Formula  Symmetry  Method  Remark  Effective mass of electrons [mₑ]
C4 S6  #14  rVV10  doubtful  1.67
Ge2 Se1 Sn2 Te3  #6  EV93  -  0.21